First-principles data

Crystal & Method & Remark & Standard deviation over samples of the long-range migration barrier from the deepest site, charge +1 [eV] \\
\hline
interstitial H in amorphous InGaZnO4 of low density (5.53 g/cm³) & HSE06 (relaxed in HSE06) & a learned potential made the glass; the activation energy is too high, to judge by measurements & 0.09 \\